Computed values

- monoclinic C14H26N2O8 (C2, No. 5): r²SCAN+rVV10 shifted to the HSE06 gap refractive index n along [010] at λ = 589 nm 1.52, refractive index at 589 nm for light polarized at 19° to a 1.62, refractive index at 589 nm at 19° to the c axis 1.70
- SrUSn2S6 (R3): r²SCAN shifted to the HSE06 gap + spin-orbit coupling ordinary-ray index of refraction at a wavelength of 589 nm 2.76, refractive index for 589 nm light polarised parallel to the c-axis 2.94